Computed values

According to PBEsol, the (10-10) surface of MnCu [R-3m] (4.9 Å film) (remark: doubtful) has an E_vac − EF of 4.65 eV.

According to revPBE, a Zr_Ta center in Ta2NbCN2 [Amm2, #38] (25% Zr substitution) has a DOS within ~0.4 eV of EF of 0.335 states/eV per atom.

According to LDA, a two-dimensional crystal of gallium telluride (GaTe) [R3m, #160] (3-layer) (remark: doubtful) has an ionization energy of 4.86 eV. In experiments on GaTe (C2/m), the ionisation energy is 4.95 eV.

At the PBEsol level, a (11-20)-oriented surface of ordered KCl0.6Br0.4 [R-3m, #166] (9.0 Å slab) shows an ionization energy of 5.69 eV.

At the HSE06@PBE level, La3YZr4O14 [R-3m, #166] shows a calculated energy gap of 5.47 eV.

At the HSE06 level, Mg2ZnO3 [Immm, #71] shows a calculated largest energy gap near the Fermi level of 4.446 eV and a calculated energy gap between occupied and unoccupied states of 4.446 eV.

According to PBEsol, ZnSiO3 [R3c] has an E_f of -2.18 eV per atom. In experiments on ZnSiO3 (phase not stated), the formation enthalpy is -1260 kJ/mol (298 K).

At the SevenNet-0 (machine-learned potential) level, F substituting for O (4-fold site) in pyrochlore Pb2Ta2O7 [Fd-3m] (1 in 28) shows a substitutional energy of -1.38 eV.